Computed values

Calculations on Pt5SnSi [P4/mmm] with r2SCAN yield a formation energy of -0.45 eV per atom.
Calculations on Na2GeSe3 [Cc] with r2SCAN+rVV10 yield a formation energy of -0.83 eV per atom.
With r2SCAN+U, we obtain for Cr2V2O7 [P-1] a formation energy of -2.41 eV per atom.
With PBE, we obtain for WCoP2 [P63/mmc] a formation energy of -0.54 eV per atom.